First-principles data

r2SCAN+rVV10 gives one Ne atom in amorphous HfAl2O5 (at one cell's bottleneck, in a ring of 2 Al, 2 Hf and 4 O atoms, centred 1.65 Å from the nearest atom of the undisturbed glass, closest contact Ne to Al 2.11 Å) (remark: a learned potential made the glass; bonds of the glass change) a length of the hop over the barrier of 4.7 Å, a largest net move of an atom of the glass in the hop over the barrier of 0.3 Å, a barrier of that single hop from its shallower side (at coarser settings) of 1.74 eV and a barrier of that single hop from its deeper side (at coarser settings) of 2.33 eV. r2SCAN+rVV10 gives one H2 molecule in amorphous phase of In2O3 (at one cell's bottleneck, in a ring of 4 In and 4 O atoms, centred 1.42 Å from the nearest atom of the undisturbed glass, closest contact H to O 1.79 Å) (remark: a learned potential made the glass; for the intact gas, which may also react with the glass) a length of the hop over the barrier of 3.8 Å, a largest net move of an atom of the glass in the hop over the barrier of 0.3 Å, a barrier of that single hop from its shallower side (at coarser settings) of 0.45 eV and a barrier of that single hop from its deeper side (at coarser settings) of 1.30 eV.